Simulation summary

- GaCdTiMg (space group Pmmm), -1% biaxial strain in the (010) plane: MACE-MPA-0 (machine-learned potential) strain energy 1.559 meV/atom, mean in-plane normal stress in the tension-positive convention -1.430 GPa
- Ga₄CdAs₄Se (space group R3m), +3% uniaxial strain along [11-20], other dimensions held: PBEsol strain energy 6.919 meV/atom, σ (uniaxial, tension positive) 3.215 GPa
- MoSr₃O₆ (space group P2₁/c), +2% biaxial strain in the (100) plane: r2SCAN strain energy 5.766 meV/atom, mean in-plane normal stress in the tension-positive convention 3.373 GPa
- Ba2Sr4N3H3 (space group C2/m), +0.5% biaxial strain in the (010) plane: PET-MAD-S 1.6 (machine-learned potential) strain energy 0.245 meV/atom, mean in-plane normal stress in the tension-positive convention 0.365 GPa
- hexagonal NiSrO₃ (space group P6₃/mmc), +3% uniaxial strain along [1-100], other dimensions held: r2SCAN strain energy 5.889 meV/atom, σ (uniaxial, tension positive) 5.074 GPa
- TiGeSe (space group P4/nmm), +1% uniaxial strain along [100], other dimensions held: CHGNet 0.3.0 (machine-learned potential) strain energy 0.802 meV/atom, σ (uniaxial, tension positive) 1.291 GPa
- GaAl₃O₄ (space group C2), +1% biaxial strain in the (001) plane: PET-OMat-S (machine-learned potential) strain energy 2.380 meV/atom, mean in-plane normal stress in the tension-positive convention 2.835 GPa
- In₄BNP₄ (space group R3m), -3.6% uniaxial strain along [0001]: PBEsol strain energy 13.14 meV/atom, σ (uniaxial, tension positive) -5.568 GPa
- PbNiLuLi (space group F-43m), +0.5% biaxial strain in the (001) plane: MS2 strain energy 0.265 meV/atom, mean in-plane normal stress in the tension-positive convention 0.817 GPa
- Ga₂In₄PtLa (space group P4/mmm), -3% biaxial strain in the (001) plane: PET-OMat-S (machine-learned potential) strain energy 7.550 meV/atom, mean in-plane normal stress in the tension-positive convention -1.655 GPa
- Ag₃Au₈ (space group C2/m), +3% biaxial strain in the (001) plane: r2SCAN strain energy 7.580 meV/atom, mean in-plane normal stress in the tension-positive convention 2.165 GPa
- CdSe (space group P4₂/mnm), +1.5% biaxial strain in the (100) plane: Stillinger-Weber (force field) strain energy 3.360 meV/atom, mean in-plane normal stress in the tension-positive convention 1.195 GPa
- H₅NCl₂ (space group Imm2), +5.4% shear strain between [010] and [001]: LDA strain energy 0.271 meV/atom, σ_shear 0.137 GPa
- PbHf₃O (space group Cmcm), -3% biaxial strain in the (010) plane, other dimensions held: PET-OMAD-S (machine-learned potential) strain energy 35.43 meV/atom, mean in-plane normal stress in the tension-positive convention -11.42 GPa
- Cd₆Hg₂S₇Se (space group P3m1), +2% biaxial strain in the (11-20) plane, other dimensions held: PET-OMAD-S (machine-learned potential) strain energy 7.781 meV/atom, mean in-plane normal stress in the tension-positive convention 2.374 GPa
- wurtzite ZnTe (space group P6₃mc), -1.6% biaxial strain in the (10-10) plane: bond-order (force field) strain energy 4.118 meV/atom, mean in-plane normal stress in the tension-positive convention -1.521 GPa
- PbFCl-type LaSF, +1% biaxial strain in the (001) plane: PET-MAD-S 1.6 (machine-learned potential) strain energy 1.749 meV/atom, mean in-plane normal stress in the tension-positive convention 1.442 GPa
- SnLa₂Br₂ (space group R-3m), +2% biaxial strain in the (0001) plane: PET-OMat-S+D3(BJ) (machine-learned potential) strain energy 4.327 meV/atom, mean in-plane normal stress in the tension-positive convention 1.016 GPa
- CoPtSr₂Si₂ (space group P-4m2), +1.6% biaxial strain in the (001) plane: OFR2 (remark: doubtful) strain energy 4.015 meV/atom
- A15 SnNb₃, +1% biaxial strain in the (001) plane: r2SCAN (remark: doubtful) strain energy -1.451 meV/atom
- Ni₇CoB₄ (space group Amm2), -1% uniaxial strain along [001]: SevenNet-0 (machine-learned potential) strain energy 0.721 meV/atom, σ (uniaxial, tension positive) -2.624 GPa
- NbCo4Pt (space group F-43m), -1.5% biaxial strain in the (001) plane: PET-OMat-S (machine-learned potential) strain energy 5.901 meV/atom, mean in-plane normal stress in the tension-positive convention -5.125 GPa
- Ti₄CaSrO₁₀ (space group P1), -2% biaxial strain in the (100) plane: PBEsol strain energy 6.536 meV/atom, mean in-plane normal stress in the tension-positive convention -3.856 GPa
- GaCoGe (space group P4/nmm), -2.4% biaxial strain in the (001) plane: LDA (remark: doubtful) strain energy 13.86 meV/atom, mean in-plane normal stress in the tension-positive convention -7.490 GPa